DFT results

| Formula | Symmetry | Theory | Electronic density of states near the Fermi level (within about 0.2 eV) [states/eV per atom] |
|---|---|---|---|
| Au1 Nb2 | P4/nmm | HISS+SOC | 0.563 |